compound & system & method & remark & result \\
\hline
pristine (100) surface of TiN & reaction SiMe2(tBu)(NMe2) → C8H20NSi* + H* (by C-H scission, with the H going to the surface's N; SiMe2(tBu)(NMe2) = (tert-butyl)(dimethylamino)dimethylsilane), 1.16 nm² supercell, gas pressure 10 Pa & transition-state theory on optB88-vdW//r2SCAN+rVV10 & r2SCAN+rVV10 missed its lab check on sticking probabilities; with estimated vibrations & log k (base 10, k in s⁻¹) for the surface reaction from the adsorbed state at 250 °C 2.6 \\
a-InGaZnO4 (cooling rate 270 K/ps) & O atom (bonded to 3 In and 1 Zn; to 4 In and 1 Zn without the defect; 3.42 Å from the defect) at interstitial H (charge -1; as a hydroxyl; nearest metals Zn at 2.4 Å, Zn at 2.5 Å, In at 2.7 Å, In at 2.8 Å and Ga at 3.2 Å) & LAK on r2SCAN geometries & such values missed their lab check; a learned potential made the glass; metals trap two of the electrons, and in HSE06 such forms are almost never as stable as charge +1 & ¹⁷O NMR quadrupolar coupling parameter C_Q 3.95 MHz \\
gaseous PFBr & name: bromofluorophosphorus & ωB97M-V//ωB97X-D3(BJ) & - & P-centred 3p character of the orbital holding the additional electron in the structurally relaxed anion 85 %; Br-centred 4p character of the orbital holding the additional electron in the structurally relaxed anion 7 %; F-centred 2p character of the orbital holding the additional electron in the structurally relaxed anion 6 %; root-mean-square (RMS) radius of the orbital occupied by the extra electron in the geometry-optimized anion 1.7 Å \\
Al(CH3)2ClF(a) → Al(CH3)2Cl(a) + F(a) on RhAl(110)-Al/Rh & - & rev-vdW-DF2 & this method puts whole depositions too far uphill & reaction energy E_rxn, non-interacting separate adsorbates 0.38 eV \\
step in which adsorbed C2H4 and adsorbed O react to give adsorbed CH2CH and adsorbed OH on Mo(110) & - & RPBE//rev-vdW-DF2 & - & E_act vs. separately adsorbed reactants 1.49 eV \\
the gas-phase reaction Mg(acac)2(NH2Me) → Mg(acac)2 + MeNH2 & acac: acetylacetonato & a collision-limit estimate on CCSD(T)//PBE0-D3(BJ) & not checked against measurements & log10 of an upper bound on the high-pressure rate constant in s⁻¹ at 200 °C 10.5; log10 of an upper bound on the high-pressure rate constant in s⁻¹ at 300 °C 11.7; log10 of an upper bound on the high-pressure rate constant in s⁻¹ at 400 °C 12.6 \\
gas-phase dissociative electron attachment e⁻ + Ir(dmae)2 → Ir(dmae) + dmae⁻ & dmae: 2-dimethylaminoethoxo & B2GP-PLYP-D3(BJ)//ωB97X-D3(BJ) & not checked against measurements & thermodynamic threshold (T = 0 K) 4.11 eV \\
interstitial O2 in amorphous Ga-Zn-O (Ga:Zn = 1:1) & adjacent to a void, where the charge 0 state is a triplet O2 molecule with no metal bound to either O, Fermi energy at the conduction band edge, relative to gaseous O2 & DD-PBE0 & a learned potential made the glass; not checked against measurements, and a related check on crystals missed; without dispersion; one site in one model; includes a lasting rearrangement of the glass & E^f (q = -2) -2.05 eV \\